1. AgCuZn₄ in C2/m, No. 12: DFT (PBEsol) (remark: without LO-TO splitting) highest phonon wavenumber at q = 0 (without LO–TO splitting) 214 1/cm
2. ordered K₁.₅Li₀.₅O in Ibam, No. 72: DFT (PBEsol) (remark: without LO-TO splitting) highest phonon wavenumber at q = 0 (without LO–TO splitting) 589 1/cm
3. NiC₂N₂SeS in Cm, No. 8, +3% strain along the [010] axis, no transverse cell relaxation: rVV10 (remark: without LO-TO splitting) highest phonon wavenumber at q = 0 (without LO–TO splitting) 2105 1/cm
4. Mg₂CdHgZnSe₅ in Cm, No. 8: SevenNet-l3i5 (machine-learned potential) (remark: without LO-TO splitting) highest phonon wavenumber at q = 0 (without LO–TO splitting) 279 1/cm
5. BiSbAlS₄Cl in Cm, No. 8, lattice parameters set to BiSbAlS₄Br values: rVV10 (remark: without LO-TO splitting) highest phonon wavenumber at q = 0 (without LO–TO splitting) 327 1/cm
6. In₂SnTeO₈ in Cmmm, No. 65, at a pressure of 4 GPa: DFT (r2SCAN) (remark: without LO-TO splitting) highest phonon wavenumber at q = 0 (without LO–TO splitting) 784 1/cm
7. In₃GaN₂As₂ in Cm, No. 8, (010)-plane biaxial strain: +0.5%: PET-MAD-S 1.6+D3(BJ) (machine-learned potential) (remark: without LO-TO splitting) highest phonon wavenumber at q = 0 (without LO–TO splitting) 533 1/cm
8. Ta₃HfC₄ in Pmmm, No. 47: hybrid DFT (HSE06) (remark: without LO-TO splitting) highest phonon wavenumber at q = 0 (without LO–TO splitting) 702 1/cm
9. WZnAl₂ in I-4m2, No. 119, (001)-plane biaxial strain: +2%: PET-OMat-S (machine-learned potential) (remark: without LO-TO splitting) highest phonon wavenumber at q = 0 (without LO–TO splitting) 315 1/cm
10. ZrS₂Br₂ in C2/m, No. 12, (001) in-plane biaxial strain of +2%, no out-of-plane cell relaxation: r2SCAN+D3(BJ) (remark: without LO-TO splitting) highest phonon wavenumber at q = 0 (without LO–TO splitting) 555 1/cm
11. Na3CrH6 in R-3: DFT (PBEsol) (remark: without LO-TO splitting) highest phonon wavenumber at q = 0 (without LO–TO splitting) 1670 1/cm
12. CaHf₂Pt₂ in I4/mmm, No. 139: PET-OMat-S (machine-learned potential) (remark: without LO-TO splitting) highest phonon wavenumber at q = 0 (without LO–TO splitting) 180 1/cm